Crystal	Symmetry	Case	Method	Remark	Result
KNaAg2Se2 (potassium sodium silver selenide)	P-3m1	-	hybrid DFT (HSE06)	-	V/N 25.1 A^3/atom
InGa2P3	I-4m2	+3% biaxial strain in the (001) plane	DFT-PBEsol	-	E_strained − E_unstrained 13.00 meV/atom; average in-plane stress (σ_xx + σ_yy)/2 (tensile > 0) 3.216 GPa
orthorhombic chromium monoboride	-	+2.25% shear strain between [001] and [010]	SCAN	-	D(E) averaged from about 0.2 eV below to about 0.2 eV above E_F 0.595 states/eV per atom; mean Fermi speed 3.622 10⁵ m/s; E_strained − E_unstrained 2.966 meV/atom; shearing stress 5.209 GPa
Ir-Cu-Zn compound Ir2CuZn5	I4/mmm	-	DFT (r2SCAN)	doubtful: the average over energy may be far from the value at the Fermi level itself, and can even change the other way	D(E) averaged from about 0.2 eV below to about 0.2 eV above E_F 0.360 states/eV per atom
rocksalt indium monotelluride	-	-3% uniaxial strain along [111]	DFT (r2SCAN)	without LO-TO splitting	highest phonon wavenumber at q = 0 (without LO–TO splitting) 87 cm-1
ZrTiS6	Pm	-	r²SCAN+D3(BJ)	-	V/N 19.7 A^3/atom
CuCsPo	P4/nmm	-	PBEsol0	-	theoretical band-gap energy 1.52 eV
MgCdHgTe3 (magnesium cadmium mercury telluride)	Cm	-	DFT (LDA)	-	theoretical E_g (direct) 0.666 eV
La2Sn2S3OCl2	Pm	-	MACE-MPA-0 (machine-learned potential)	-	Hill shear modulus 8.80 GPa; VRH-averaged elastic modulus E 21.99 GPa; Poisson's ratio from the Hill-averaged bulk and shear moduli 0.250; v_L (polycrystal) 2.659 km/s; transverse elastic wave velocity in the polycrystal 1.535 km/s; Θ_D (elastic) 161.4 K
L10 PtV	-	+1% biaxial strain in the (001) plane	PET-OMat-S (machine-learned potential)	-	softest optical mode frequency at q = 0 (negative if unstable) 160.7 cm-1
Zn3HgSSe3	Cm	-	DFT-PBEsol	-	softest optical mode frequency at q = 0 (negative if unstable) 28.41 cm-1
pyrite platinum pernitride	-	+2.4% biaxial strain in the (001) plane, other dimensions held	GW (G₀W₀@r²SCAN)	-	theoretical E_g (direct) 1.727 eV
TiMo3CN3	Pm-3m	-	hybrid DFT (HSE06)	-	Poisson's ratio from the Hill-averaged bulk and shear moduli 0.319; v_L (polycrystal) 8.212 km/s; transverse elastic wave velocity in the polycrystal 4.236 km/s; Θ_D (elastic) 660.4 K
delafossite copper gallium oxide	R-3m	-	RPA@r²SCAN	-	enthalpy of formation -1.58 eV/atom
TaWMo2S8 (tantalum tungsten molybdenum sulfide)	P3m1	on the lattice of TaWV2S8	rVV10	-	theoretical band-gap energy 0.00 eV
solid hydrogen peroxide (HO)	P41212	+2.4% biaxial strain in the (110) plane	GLLB-SC	-	theoretical band-gap energy 8.15 eV
Ba2SrSb2 (barium strontium antimonide)	P-3m1	-	DFT (LDA)	doubtful: the gap is so narrow that the bands may be inverted	electron effective mass 0.38 m_0
Al3InN2As2	Cm	-	SCAN+rVV10	-	V/N 17.2 A^3/atom
In-Pt-Ag compound In2PtAg	P4/mmm	-	PET-MAD-S 1.6 (machine-learned potential)	doubtful: it relaxed to a cell whose proportions differ from the given one's by over 8%; without LO-TO splitting	highest phonon wavenumber at q = 0 (without LO–TO splitting) 172 cm-1
KSnH (potassium tin hydride)	Ama2	-	BLYP	-	enthalpy of formation -0.28 eV/atom
Ca4AsSeSCl	I-4m2	-	DFT (r2SCAN)	-	enthalpy of formation -2.17 eV/atom
YZr2N3	P-3m1	-	DFT-PBEsol	-	V/N 12.5 A^3/atom
Ba2CuO3	Immm	+1% uniaxial strain along [001], other dimensions held	DFT (r2SCAN)	-	nearest-neighbor distance averaged over all atoms 2.203 angstrom; shortest Cu–neighbor distance in the first coordination shell 1.923 angstrom; longest Cu–X distance (X = first-shell neighbor) 2.058 angstrom
Sc-Al-Ga compound Sc4AlGa3	Cm	at 10 GPa	DFT (r2SCAN)	-	D(E) averaged from about 0.2 eV below to about 0.2 eV above E_F 0.881 states/eV per atom